First-principles data

compound  case  method  distance from the Zr solute to the nearest Ni atom [Å]  distance from the Zr solute to the nearest Al atom [Å]  volume of the Voronoi polyhedron around the Zr solute [Å³]
Zr occupying an Al site at the coincidence-site-lattice Σ9 (221)[1-10] symmetric tilt boundary in CsCl-type NiAl  most favorable segregation site, 1 solute per 0.74 nm²  r²SCAN  2.58  2.94  14.7